Simulation summary

With r²SCAN+D3(BJ), we obtain for C$_{5}$H$_{5}$NTe$_{3}$ (P$\bar{1}$) (biaxial ε$_{∥}$ = +1.2%, (001) plane) a maximum distance from C to its first-shell neighbors of 1.486 angstrom and an out-of-plane strain ε$_{⊥}$ for the (001) orientation of -1.217 %.

Calculations on NbP$_{6}$O$_{12}$ (R$\bar{3}$) with rev-vdW-DF2 yield a near-Fermi-level density of states (DOS, window half-width ≈ 0.4 eV) of 0.273 states/eV per atom.

With DFT (r2SCAN), we obtain for Cu$_{2}$CrGeSe$_{4}$ (Pmn2$_{1}$) a near-Fermi-level density of states (DOS, window half-width ≈ 0.4 eV) of 0.325 states/eV per atom, a near-E$_{F}$ spin polarization of 95.93 % and a maximum site-projected spin moment of 3.815 Bohr magnetons.

With PBEsol+D3, we obtain for MgCdSi$_{2}$As$_{4}$ (I$\bar{4}$) an incompressibility of 71 GPa.

With hybrid DFT (HSE06), we obtain for Cu$_{4}$Lu$_{4}$Se$_{7}$S (Imm2) a theoretical bandgap of 2.35 eV.

With hybrid DFT (HSE06), we obtain for Sr$_{3}$SnSe (Pm$\bar{3}$m) a volume per atom of 38.9 A^3/atom.

With SevenNet-0 (machine-learned potential), we obtain for Ti3SiO (Cmcm) (remark: without LO-TO splitting) a highest phonon wavenumber at q = 0 (without LO–TO splitting) of 370 1/cm.

Calculations on TiAlO3 (R3m) with hybrid DFT (HSE06) yield a photon energy at which the absorption coefficient reaches 10 μm⁻¹ of 5.103 eV, a reflectivity R(λ = 589 nm) of 11.29 %, a real refractive index (589 nm) of 2.012, an absorption index k at 589 nm of 0.000, a real refractive index (193 nm) of 2.346 and an absorption index k at 193 nm of 0.772.

With DFT (r2SCAN), we obtain for Al$_{7}$N$_{2}$P$_{2}$As$_{3}$ (Cm) a theoretical direct gap E$_{g}$,dir of 1.312 eV.

Calculations on Cu2Al2SiGeSe8 (C2) with DFT-PBEsol yield a theoretical direct gap E$_{g}$,dir of 1.085 eV.

Calculations on RhPt$_{8}$ (I4/mmm) with SCAN+rVV10 (remark: doubtful: it includes the strain energy of another functional's geometry) yield a formation enthalpy of 0.00 eV per atom.

Calculations on C6H2Cl2O4 (P21/c) (at 3 GPa) with DSH yield a theoretical bandgap of 2.78 eV.